Sc₂LiAl₂ intermetallic (No. 127) was studied in PET-OMAD-S (machine-learned potential), where its Voigt–Reuss–Hill shear modulus equals 22.17 GPa, its modulus of elasticity (Hill average) equals 58.53 GPa, its elastic constant C11 equals 55.77 GPa, its elastic constant C12 equals 48.40 GPa, its elastic constant C13 equals 50.93 GPa and its elastic constant C33 equals 95.21 GPa.
Within TM, Cl substituting for Si (site 1 of 3) in open-framework Si (Si24) (Cmcm) (1 in 60) (remark: doubtful: it includes the strain energy of another functional's geometry) is found to have a ΔE_sub of 1.87 eV.
Within HSEsol, a neutral Ti vacancy in ZrTi2AgN (P4/mmm) (30-atom cell) is found to have an electronic DOS in a window of about ±0.4 eV centered on the Fermi energy of 0.529 states/eV per atom.
Within PBEsol, Ag₄Cu intermetallic (No. 47) is found to have an electronic DOS in a window of about ±0.2 eV centered on the Fermi energy of 0.252 states/eV per atom.
A (001)-oriented surface of YNiAl₃ intermetallic (No. 62) (5.3 Å slab) was studied in PBEsol, where its electronic DOS in a window of about ±0.2 eV centered on the Fermi energy equals 0.632 states/eV per atom.
As_N in C₆Cd₂N₆Ru (No. 162) (1 out of 18) was studied in evGW@r2SCAN, where its computed largest gap near EF equals 4.256 eV and its computed ε(lowest unoccupied) − ε(highest occupied) equals 4.256 eV.
Within optPBE-vdW, As_S (site 4 of 4) in Cd₄HgS₄Se (No. 1) (1 out of 12) (remark: doubtful: it includes the strain energy of another functional's geometry) is found to have a ΔE_sub of 1.88 eV.
Within HSE06, RbK2PtO4 (I-4m2) (remark: doubtful: it includes the strain energy of another functional's geometry) is found to have an E_f of -0.83 eV/atom.